orthorhombic W3TaB4 (Pmm2, No. 25), (001) surface plane, sites: 1; RPA, on RPBE's structures; adsorption energy of H in the RPA: -0.47 eV
orthorhombic In5P3S3 (Pmm2, No. 25), neutral S vacancy; r²SCAN+rVV10; change of the net moment by a vacancy: 0.00 μB
K3La(PO4)2 (P21/m); r²SCAN+rVV10; formation energy: -2.88 eV/atom
Ca3MnV4(PO4)8 (C2/m); r²SCAN+U; bulk modulus: 83 GPa
CoPd3 (Pnma); r²SCAN; shear modulus: 56 GPa; Young's modulus: 152 GPa
MnGa4 (Im-3m), (110) surface; RPBE; adsorption energy of O by RPBE: -0.288 eV
hexagonal PdLaAs (P6_3/mmc, No. 194); r²SCAN; magnetic moment: 0.00 μB/atom
tetragonal WMnCu6Se8 (P-4m2, No. 115); r²SCAN+rVV10; magnetic moment: 0.19 μB/atom
trigonal VSr2Cl6 (P321, No. 150), (30-32) surface plane; r²SCAN; surface energy: 0.34 J/m2
rhombohedral MoMg3O6 (R-3, No. 148); HSE06; theoretical band gap: 3.82 eV
orthorhombic Fe2ThSiC (Cmcm, No. 63); r²SCAN; largest atomic moment: 2.26 μB; magnetisation: 0.00 T; size of the spin polarisation at Fermi level: 0.00 %; lead of parallel spins over the best other order: -151 meV per magnetic atom
La5In2 (C2/c), (010) surface; r²SCAN; work function: 2.98 eV
Pr2Zr2O7 (Fd-3m); r²SCAN; shear modulus: 93 GPa; Young's modulus: 236 GPa
tetragonal Ga5CuSc (P4/mmm, No. 123), (112) surface plane; r²SCAN; work function: 4.34 eV
tetragonal AgHf2 (I4/mmm, No. 139), (001) surface plane; PBEsol; surface energy: 1.56 J/m2
tetragonal SnBaF4 (P4/nmm, No. 129); G0W0 from r²SCAN (with r²SCAN's spin-orbit coupling added); theoretical least direct gap by G0W0 with spin-orbit coupling: 6.02 eV; theoretical excess of the least direct gap over the band gap by G0W0 with spin-orbit coupling: 0.00 eV